Simulation summary

1. Ga2BNAs2 (P3m1): PET-OMat-S (machine-learned potential) ΔHf -0.03 eV per atom
2. MgCdHg2S4 (P3m1): HSE06 volume 25.1 A^3/atom
3. BaBiPO6 (P312): r2SCAN computed Eg^dir 1.978 eV
4. Hf10PdPt (C2/m): TM ΔHf -0.21 eV per atom